Within LDA, Mo at the Σ11 (113)[1-10] symmetric tilt grain boundary in fcc Cu (Cu-site substitution, solute areal density 3.14 nm⁻²) (remark: the functionals differ on the solute's moment) is found to have a Mo impurity moment of 0.00 Bohr magnetons.